Computed values

Ta₄InTe₄Se₄ [F4̄3m] by DFT (r2SCAN) => volume 26.4 Å³ per atom
In2Ga2SSe3 [P3m1], -2% biaxial strain in the (0001) plane by MACE-MPA-0+D3(BJ) (machine-learned potential) => energy relative to the unstrained cell 6.957 meV/atom, mean in-plane stress, positive in tension -2.116 GPa
CdCl₂ [R3̄m], +1.5% (0001) biaxial strain by PBE+D3(BJ) => strain normal to the (0001) plane -1.541 %
TiFeCoNi [Pmm2], at the lattice parameters of MnFeCoNi by vdW-DF-cx => density of states within about 0.2 eV of the Fermi level 1.040 states/eV per atom, mean Fermi velocity 2.367 10⁵ m/s, spin polarisation near the Fermi level 23.77 %, largest spin moment on one atom 1.076 μB